DFT results

Formula & Space group & System & Theory & Voronoi spin population of the atom [electrons] \\
\hline
diamond cubic Si & Fd-3m & Al on Si's site next to interstitial Fe, charge 0, spin 3/2, about Cs symmetry, nucleus: Fe with 9 Si at 2.45 to 2.80 Å and 1 Al at 2.46 Å, part of the defect and with the most spin & DD-PBE0 on HSE06 geometries & 2.544 \\